crystal & system & functional & result \\
\hline
Mg/Ta co-substituted GaN in the layered hexagonal phase, kept flat, with cation-site fractions of 4.17% and 2.08%, respectively & fully relaxed Ga45Mg2TaN48 supercell, one special quasi-random structure & r2SCAN+rVV10 & N effective coordination number 3.6; average bond length of N 1.946 angstrom \\
ZrO2:(V,N) in the polar Pca2₁ phase, 6.25% cation-site V and 3.12% anion-site N & fully relaxed Zr30V2O62N2 supercell, one special quasi-random structure & r2SCAN+rVV10 & N effective coordination number 1.0; average bond length of N 1.641 angstrom \\
Mg/Ge co-substituted GaN in the layered hexagonal phase, kept flat, with cation-site fractions of 8.33% and 8.33%, respectively & fully relaxed Ga40Mg4Ge4N48 supercell, one special quasi-random structure & r2SCAN+rVV10 & N effective coordination number 3.7; average bond length of N 1.952 angstrom \\
Ca/Ti co-substituted GaN in the layered hexagonal phase, kept flat, with cation-site fractions of 16.7% and 16.7%, respectively & 0% biaxial strain relative to the wurtzite phase's (0001) plane, one Ga32Ca8Ti8N48 SQS cell & r2SCAN+rVV10 & N effective coordination number 3.0; average bond length of N 1.901 angstrom \\
Si/C co-substituted wurtzite Al0.75Sc0.25N (8.33% of cation sites Si, 8.33% of anion sites C) & fully relaxed Al32Sc12Si4C4N44 supercell, one special quasi-random structure & r2SCAN+rVV10 & N effective coordination number 3.7 \\
layered hexagonal (held flat) GaN with Li on 4.17% of the cation sites and Nb on 4.17% of the cation sites & stress-free, one quasi-random Ga44Li2Nb2N48 cell & r2SCAN+rVV10 & N effective coordination number 3.6; average bond length of N 1.945 angstrom \\